Simulation summary

compound & symmetry & theory & remark & formation energy [eV/atom] \\
\hline
CdSSeTeZn2 & No. 8 & DFT-r2SCAN & - & -0.71 \\
ScInCdAl & Pmmm & TM & - & -0.34 \\
TiNbAl$_{6}$ & Cmmm & DFT-HSE06 & doubtful: it includes the strain energy of another functional's geometry & -0.47 \\
NaMoTl$_{2}$F$_{6}$ & Fm$\bar{3}$m & r2SCAN+rVV10 & - & -2.49 \\